crystal & symmetry & functional & remark & effective mass of electrons [mₑ] \\
\hline
orthorhombic ordered AlP₀.₅As₀.₅ & Pmn2₁, #31 & MS-B86bl & doubtful & 0.32 \\
Sb4O4SeS & Pm & r2SCAN+D4 & - & 0.77 \\